At the r2SCAN+rVV10 level, GdI<sub>3</sub> (gadolinium(III) iodide) (R-3, rhombohedral) shows an atomic volume of 43.0 A^3/atom.
According to r2SCAN+rVV10, C<sub>8</sub>H<sub>20</sub>I<sub>4</sub>N<sub>2</sub>Pb (P2<sub>1</sub>/c, monoclinic) has an average Bader volume of N of 12.9 Å³, an average Bader volume of H of 6.1 Å³, an average Bader volume of Pb of 26.6 Å³, an average Bader volume of C of 9.0 Å³ and an average Bader volume of I of 53.2 Å³.
At the r2SCAN+rVV10 level, La2AgScSe5 (Cmc21) shows a ΔH<sub>f</sub> of -1.85 eV atom⁻¹.
At the r2SCAN+rVV10 level, P<sub>3</sub>N<sub>3</sub>Br<sub>3</sub>F<sub>3</sub> (Cmc2<sub>1</sub>, orthorhombic) shows a rigidity modulus of 6.3 GPa, a modulus of elasticity in tension of 16.0 GPa, a Poisson coefficient of 0.26, a mass density of 3.03 g cm⁻³, a bulk modulus under hydrostatic loading of 10.9 GPa and a universal anisotropy factor A<sub>U</sub> of 1.4.